[r2SCAN+rVV10] CdI2-type magnesium diiodide: first-neighbor distance r(Mg–I) = 2.92 Å
[r2SCAN meta-GGA] Ca5Ga2N4 [Cmce]: first-neighbor distance r(Ga–N) = 1.94 Å, first-neighbor distance r(Ca–N) = 2.40 Å